Calculations on the (11-20) surface of CoAuS2 in R-3m (ending in CoAuS2 over CoAuS2, from the bulk band edges) with DFT (r2SCAN) yield an electron affinity of 5.1 eV.

Calculations on the (130) face of BaBi<sub>2</sub>S<sub>4</sub> in No. 63 (outermost layer BaS, subsurface 2 S, from the bulk band edges) with hybrid DFT (HSE06) yield an electron affinity of 3.4 eV.

With r2SCAN+rVV10, we obtain for the (0001) face of CdI2-type MgI<sub>2</sub> (outermost layer I, subsurface Mg, from the bulk band edges) an electron affinity of 2.5 eV.

With hybrid DFT (HSE06), we obtain for the (112) surface of Ag3PO4 in I-42m (ending in 3 O over Ag3P, from the bulk band edges) an electron affinity of 5.3 eV.

Calculations on the (01-120) surface of HgIn4P4S in R3m (ending in In4P4S over Hg, from the bulk band edges) with hybrid DFT (HSE06) yield an electron affinity of 4.6 eV.

With DFT (r2SCAN), we obtain for the (10-1) face of Rb<sub>4</sub>CuSi<sub>2</sub>O<sub>7</sub> in No. 2 (outermost layer Rb, subsurface Rb and 2 O, from the bulk band edges) an electron affinity of 1.4 eV.

With hybrid DFT (HSE06), we obtain for the (001) surface of Ge5Si11 in P1 (ending in Ge over Si, Ge and Ge, from the bulk band edges) an electron affinity of 3.8 eV.

With hybrid DFT (HSE06), we obtain for the (010) face of ordered Sb<sub>2</sub>Se<sub>1.5</sub>S<sub>1.5</sub> in No. 26 (outermost layer S, subsurface Sb, S, Se and Sb, from the bulk band edges) an electron affinity of 4.9 eV.

Calculations on the (22-1) surface of KYW2O8 in C2/c (ending in O over KWO, from the bulk band edges) with hybrid DFT (HSE06) yield an electron affinity of 2.8 eV.

Calculations on the (110) face of LiSr<sub>2</sub>Fe<sub>2</sub>N<sub>3</sub> in No. 15 (outermost layer FeN, subsurface Sr, from the bulk band edges) with hybrid DFT (HSE06) yield an electron affinity of 1.6 eV.

Calculations on the (010) face of ScRhO<sub>3</sub> in No. 14 (outermost layer half a plane of O, subsurface Sc<sub>2</sub>O<sub>2</sub>, from the bulk band edges) with hybrid DFT (HSE06) yield an electron affinity of 3.3 eV.

Calculations on the (100) face of Rb<sub>2</sub>CuBr<sub>2</sub>Cl<sub>2</sub> in No. 64 (outermost layer Br, subsurface Rb, from the bulk band edges) with hybrid DFT (HSE06) yield an electron affinity of 3.9 eV.

With DFT (r2SCAN), we obtain for the (10-2) face of CsNH<sub>2</sub>SO<sub>3</sub> in No. 14 (outermost layer half a plane of H, subsurface N, half a plane of H and O, from the bulk band edges) an electron affinity of 0.0 eV.

With DFT (r2SCAN), we obtain for the (100) face of Cu<sub>2</sub>ZnSiTe<sub>2</sub>S<sub>2</sub> in No. 5 (outermost layer half a plane of Cu, subsurface Te, from the bulk band edges) an electron affinity of 3.5 eV.

Calculations on the (10-10) face of ordered Mg<sub>0.2</sub>Zn<sub>0.8</sub>Se in No. 156 (outermost layer Zn<sub>5</sub>Se<sub>5</sub>, subsurface Mg<sub>2</sub>Zn<sub>3</sub>Se<sub>5</sub>, from the bulk band edges) with DFT (r2SCAN) yield an electron affinity of 4.2 eV.

With hybrid DFT (HSE06), we obtain for the (101) face of ordered Sn<sub>0.25</sub>Ge<sub>0.5</sub>Si<sub>0.25</sub> in No. 122 (outermost layer Ge, subsurface Sn, from the bulk band edges) an electron affinity of 3.5 eV.

Calculations on the (001) face of Mg<sub>4</sub>(CN<sub>2</sub>)N<sub>2</sub> in No. 62 (outermost layer Mg, subsurface N, from the bulk band edges) with DFT (r2SCAN) yield an electron affinity of 0.9 eV.

Calculations on the (001) face of ordered Ba<sub>0.75</sub>Sr<sub>0.25</sub>S in No. 123 (outermost layer BaS, subsurface SrS, from the bulk band edges) with r2SCAN+rVV10 yield an electron affinity of 1.9 eV.

Calculations on the (100) face of Na<sub>5</sub>Al<sub>3</sub>F<sub>14</sub> in No. 128 (outermost layer 2 Na, subsurface half a plane of F and 2 F, from the bulk band edges) with hybrid DFT (HSE06) yield an electron affinity of -0.7 eV.

With DFT (r2SCAN), we obtain for the (041) face of BaSiN<sub>2</sub> in No. 64 (outermost layer Ba, subsurface N and SiN, from the bulk band edges) an electron affinity of -1.0 eV.

Calculations on the (10-2) face of gamma-WO<sub>3</sub> (outermost layer W, subsurface O, from the bulk band edges) with hybrid DFT (HSE06) yield an electron affinity of 6.5 eV. Experimentally, WO3 (P21/c) has an electron affinity of 6.4 eV.

Calculations on the (001) face of Cs<sub>2</sub>RbCo(CN)<sub>6</sub> in No. 14 (outermost layer half a plane of Cs<sub>2</sub>N<sub>2</sub>, subsurface C, from the bulk band edges) with DFT (r2SCAN) yield an electron affinity of 1.6 eV.

Calculations on the (10-11) face of ZnIrF<sub>6</sub> in No. 148 (outermost layer half a plane of Zn, subsurface F, from the bulk band edges) with hybrid DFT (HSE06) yield an electron affinity of 6.7 eV.

With DFT (r2SCAN), we obtain for the (10-11) face of SrIr<sub>2</sub>P<sub>2</sub> in No. 154 (outermost layer half a plane of SrIr, subsurface P, from the bulk band edges) an electron affinity of 3.4 eV.

Calculations on the (10-11) face of CsNiI<sub>3</sub> in No. 194 (outermost layer I (out of CsI), subsurface Ni, CsI and 2 I, from the bulk band edges) with r2SCAN+U+rVV10 yield an electron affinity of 4.0 eV.

Calculations on the (110) surface of Cd2GeSiP4 in I-4 (ending in P over CdSi, from the bulk band edges) with hybrid DFT (HSE06) yield an electron affinity of 3.7 eV.

Calculations on the (110) face of Ba<sub>4</sub>HfAs<sub>4</sub> in No. 137 (outermost layer 2 Ba, subsurface 2 As, from the bulk band edges) with r2SCAN+rVV10 yield an electron affinity of 2.1 eV.

With DFT (r2SCAN), we obtain for the (001) face of LiBa<sub>3</sub>Ru<sub>2</sub>O<sub>9</sub> in No. 63 (outermost layer BaO<sub>3</sub>, subsurface Ru, from the bulk band edges) an electron affinity of 4.4 eV.

With hybrid DFT (HSE06), we obtain for the (001) surface of RbLiO in Pnma (ending in Rb over O, from the bulk band edges) an electron affinity of -1.2 eV.

With hybrid DFT (HSE06), we obtain for the (210) face of BiMnSnO<sub>6</sub> in No. 102 (outermost layer O, subsurface O, O (out of BiMnSnO<sub>2</sub>) and BiMnSn, from the bulk band edges) an electron affinity of 6.1 eV.

Calculations on the (101) face of HgZn<sub>2</sub>Se<sub>3</sub> in No. 9 (outermost layer Se, subsurface HgZn<sub>2</sub>Se, from the bulk band edges) with hybrid DFT (HSE06) yield an electron affinity of 4.6 eV.

With hybrid DFT (HSE06), we obtain for the (100) face of ordered Hf<sub>0.5</sub>Zr<sub>0.5</sub>O<sub>2</sub> in No. 109 (outermost layer O, subsurface HfZrO<sub>2</sub>, from the bulk band edges) an electron affinity of 3.0 eV.